First-principles data

Within DFT (PBEsol), Ga substituting for Si in A15 Nb3Si (Pm-3n) (1 in 8) is found to have a density of states N(E) averaged over approximately EF ± 0.4 eV of 1.079 states/eV per atom. La3Mn2Sb3O14 (R-3m) was studied in HISS, where its computed largest spacing between adjacent energy levels near the Fermi level equals 3.258 eV, its computed energy gap between occupied and unoccupied states equals 3.258 eV and its largest atomic spin magnetic moment equals 4.478 μ_B. Within MVS, CoPt₂Ni(1 1 0) (No. 123) (d_slab = 5.7 Å) is found to have a work function φ of 5.0 eV. Fr₂KYBr₆ (No. 225) was studied in HSE06 hybrid DFT, where its lattice parameter along the a axis equals 11.89 Å, its density ρ equals 4.167 g/cm^3, its ⟨dNN⟩ equals 3.104 Å and its shortest interatomic distance equals 2.780 Å.